CdTe [F-43m], slip by 1/6[11-2] on (111), in the glide set, with 10×10²⁰ free electrons per cm³ | HSE06 on r²SCAN geometries (remark: not checked against measurements) | unstable stacking fault energy (relaxed only along the normal): 481 mJ/m² | fault energy after the whole slip (relaxed only along the normal): 19.4 mJ/m²
MoSi₂ [I4/mmm, tetragonal], 1/2[1-11](110) slip, glide-plane interlayer distance 2.33 Å, stretched 3% perpendicular to the slip plane, enthalpy at that constant normal stress | LDA on r²SCAN geometries (remark: not checked against measurements) | unstable stacking fault energy (also relaxed sideways): 1897 mJ/m²
Ge [Fd-3m, cubic], 1/2[110](001) slip, glide plane in the 1.42 Å interlayer gap | HSE06 on r²SCAN geometries (remark: not checked against measurements; the cell has little or no gap) | unstable stacking fault energy (relaxed only along the normal): 2178 mJ/m²
NiGe [Pnma], slip by [100] on (010), between atomic planes 1.72 Å apart, axes b < a < c | RPBE on r²SCAN geometries (remark: not checked against measurements) | unstable stacking fault energy (relaxed only along the normal): 1426 mJ/m²